Computed values

Task: estimate the rev-vdW-DF2 result for the band of the N-C stretch of CH2 bonded to C and N (mixed with the N-C stretch of CH3 bonded to N; the higher in wavenumber of 2 such; 2 modes per cell) at the reacting site after the step Hf(NEtMe)4 → Hf(NEtMe)3* + NEtMe* on unpassivated Si(100) reconstructed into asymmetric dimers with p(2×2) periodicity (1.2 nm² surface cell) (remark: not checked against measurements; the product may have lower forms).
Answer: infrared intensity (per cell, field normal to the surface) 15 km/mol